According to MACE-MPA-0 (machine-learned potential), titanium nitride in P6_3/mmc has a formation enthalpy of -1.74 eV/atom. In the lab, TiN (fcc, Fm-3m) shows a formation enthalpy of -338 kJ/mol.